r2SCAN, against HSE06's band edges run on Ca4Ba3H12Br2 (space group P-6, no. 174), Na_Ca defect finished: donor level below the CBM = 1.96 eV, acceptor level position above Ev = 2.13 eV, ionisation energy of the defect's deepest level with respect to the closer band edge = 1.96 eV
r2SCAN+rVV10, against HSE06's band edges run on Al2SbAs (space group P-4m2, no. 115), H_i defect finished: donor level below the CBM = 0.77 eV, acceptor level position above Ev = 0.56 eV, ionisation energy of the defect's deepest level with respect to the closer band edge = 0.56 eV, formation energy of H_i⁺ at the VBM = 1.32 eV
r2SCAN, against HSE06's band edges run on Zn3CdTe4 (space group I-42m, no. 121), H_i defect finished: donor level below the CBM = 0.93 eV, acceptor level position above Ev = 1.07 eV, ionisation energy of the defect's deepest level with respect to the closer band edge = 0.93 eV, formation energy of H_i⁺ at the VBM = 1.15 eV
r2SCAN, against HSE06's band edges run on MgPbCaTe3 (space group P3m1, no. 156), H_i defect finished: donor level below the CBM = 0.97 eV, acceptor level position above Ev = 0.64 eV, ionisation energy of the defect's deepest level with respect to the closer band edge = 0.64 eV, H⁺ interstitial formation energy at the top of the valence band (chemical potential from H2 gas) = 1.34 eV